We ran r2SCAN on Mg hopping between interstitial positions in dimolybdenum nitride (Mo2N) in I4_1/amd and found that its Bader charge of Mg (at the transition state) is 1.53 e, its magnetic moment of Mg (at the transition state) is 0 μB, its relaxation volume (at the transition state) is 17.4 Å³, its shortest Mg-N distance (at the transition state) is 2.10 Å and its shortest Mg-Mo distance (at the transition state) is 2.27 Å.

When a surface Mg atom (bonded to 5 O, and to O of the adsorbate; 0.1 Å above the adsorbate-free surface's top heavy atom; one of 4 alike) beside intact adsorbed Si(OEt)4 on bare MgO(100) (coverage 0.71 per nm²) is calculated with r2SCAN on r2SCAN+rVV10 geometries, the Bader charge of Mg (ground state) is 1.68 e and the Bader charge of Mg (with the core hole, counting its charge) is 2.29 e.

When a nearest-neighbor Ti_Al–Mg_Al pair in aluminium nitride (AlN) (charge 0, atom: Mg with 4 N at 2.01 to 2.07 Å, part of the defect) is calculated with r2SCAN, the Bader charge of Mg (ground state) is 1.61 e.

When an extra Mg atom in amorphous Nb2O5 (charge +2, mean over cells) is calculated with r2SCAN (remark: a learned potential made the glass), the Bader charge of Mg (at the start of migration) is 1.78 e, the net spin moment (at the start of migration) is 0.0 μB, the distance from Mg to its nearest atom (at the start of migration) is 2.05 Å and the strain energy of the glass (at the start of migration) is 1.38 eV.